Formula	Case	Method	Remark	Result
TiO2 (anatase, 8 f.u.) with Al on 2 of the Ti sites and 2 Li in interstitial positions	stress-free P-4m2 cell, most stable atomic arrangement found	r2SCAN+rVV10	not checked against measurements	effective coordination number (ECoN) of Al 6; maximum atomic displacement of Al relative to its ideal position 0.00 Å; maximum atomic displacement of O relative to its ideal position 0.09 Å; mean distance between lithium and its coordinating neighbours 1.915 Å; shortest bond distance involving lithium 1.915 Å; effective coordination number (ECoN) of Li 4
HfO2 in the orthorhombic Pbcn structure with 12.5% Sc and 12.5% Nb substitution on the cation sublattice	relaxed lattice parameters and positions (zero stress), one Hf24Sc4Nb4O64 SQS, no configurational averaging	r2SCAN+rVV10	-	cell volume per cation 36.04 Å³
HfO2 (Pca2₁) doped with Si at 6.25% of the cation sublattice	biaxially strained (-1%) (111) film, single Hf30Si2O64 SQS, coherent polarization reversal through the tetragonal structure	r2SCAN+rVV10	this method missed its lab check; the tetragonal structure is distorted; real films switch at far lower fields	intrinsic coercive field for forward switching, from the steepest slope of the energy path 11.0 MV/cm; intrinsic coercive field for backward switching, from the steepest slope of the energy path 10.8 MV/cm
CH3CH* + O* → CH2CH* + OH* on Ir(211)	-	optB88-vdW//rev-vdW-DF2	the same calculation in rev-vdW-DF2 missed its lab check	activation barrier with respect to the separately adsorbed reactants 1.69 eV